DFT results

| formula | symmetry | system | method | remark | result |
|---|---|---|---|---|---|
| Au2AgGa2 | P-3m1 | - | DFT (LDA) | - | DOS near E_F (about ±0.2 eV) 0.276 states/eV per atom |
| Rh2MnAl | P4/mmm | - | WC | - | DOS near E_F (about ±0.2 eV) 0.474 states/eV per atom; mean Fermi velocity ⟨v_F⟩ 2.970 10⁵ m/s; electron spin polarization in an energy window around E_F 74.14 %; maximum site-projected spin moment 3.435 μ_B |
| CdZrZnSn | Pmmm | - | DFT (PBEsol) | - | DOS near E_F (about ±0.2 eV) 0.349 states/eV per atom; mean Fermi velocity ⟨v_F⟩ 6.704 10⁵ m/s; G_Hill 51.46 GPa; Young's modulus (Voigt–Reuss–Hill average) 131.4 GPa; direction-averaged ω_p 5.300 eV; ⟨ρλ⟩ (orientational average) 15.28 10⁻¹⁶ Ω m² |
| Nb7Au | P4/mmm | - | DFT (PBEsol) | doubtful: the average over energy may be far from the value at the Fermi level itself, and can even change the other way | DOS near E_F (about ±0.2 eV) 0.885 states/eV per atom |
| BaCuSn3 | I4mm | (100) plane strained biaxially by +1% | DFT (LDA) | - | DOS near E_F (about ±0.2 eV) 0.286 states/eV per atom |
| Zr2RuSi2 | Immm | +1% axial strain in the [001] direction | AM05 | - | DOS near E_F (about ±0.2 eV) 0.563 states/eV per atom; E_strain 1.448 meV atom⁻¹; uniaxial stress (tension positive) 2.792 GPa |
| SrPdCuGe2 | I-4m2 | external pressure of 8 GPa | DFT (PBEsol) | - | DOS near E_F (about ±0.2 eV) 0.461 states/eV per atom |
| CaScNi2As2 | P-3m1 | constrained to the CaYNi2As2 lattice | vdW-DF-C09 | - | DOS near E_F (about ±0.2 eV) 0.597 states/eV per atom |
| Mn2CoZn | P4mm | -1.5% biaxial strain in the (100) plane | rev-vdW-DF2 | - | DOS near E_F (about ±0.2 eV) 1.006 states/eV per atom; mean Fermi velocity ⟨v_F⟩ 1.654 10⁵ m/s; electron spin polarization in an energy window around E_F 18.39 %; maximum site-projected spin moment 3.195 μ_B |
| La2AuSi | Amm2 | - | DFT (r2SCAN) | - | DOS near E_F (about ±0.2 eV) 0.752 states/eV per atom; mean Fermi velocity ⟨v_F⟩ 2.717 10⁵ m/s; direction-averaged ω_p 2.722 eV; ⟨ρλ⟩ (orientational average) 21.83 10⁻¹⁶ Ω m² |
| TiAg2In | F-43m | constrained to the ZrAg2In lattice | DFT (PBEsol) | - | DOS near E_F (about ±0.2 eV) 0.699 states/eV per atom; mean Fermi velocity ⟨v_F⟩ 2.945 10⁵ m/s; direction-averaged ω_p 3.448 eV; ⟨ρλ⟩ (orientational average) 14.29 10⁻¹⁶ Ω m² |
| NiGa | Cmcm | - | DFT (LDA) | - | DOS near E_F (about ±0.2 eV) 0.447 states/eV per atom; mean Fermi velocity ⟨v_F⟩ 5.883 10⁵ m/s |